Simulation summary

| Crystal | Case | Method | Remark | Result |
|---|---|---|---|---|
| Ti-doped polar orthorhombic Hf0.5Zr0.5O2 (Pca2₁) with Ti on 6.25% of cation sites | zero stress, single Hf15Zr15Ti2O64 SQS, homogeneous polarization switching via Pbcm, O ions crossing the cation planes | DFT (LDA) | the same calculation in r2SCAN+rVV10 missed its lab check; real films switch at far lower fields | intrinsic coercive field from the path's steepest slope (forward) 15.9 MV/cm; intrinsic coercive field from the path's steepest slope (backward) 15.9 MV/cm |
| the fcc Rh(111) / 2 atomic planes of bcc W(110) / fcc Rh(111) junction | listed from the bottom up, matched at 6:5:6 surface cells, strained by up to 2.6%, each crystal's close-packed rows turned from the last one's by 19° then 19°, the two leads aligned | PBEsol + Landauer transport | the same calculation in r2SCAN missed its lab check on sharp joins of pure metals; an idealized interface | specific resistance 1.27 fΩ m²; mean electron reflection probability 73.8 %; Landauer conductance per area 0.5817 ×10¹⁵ S/m² |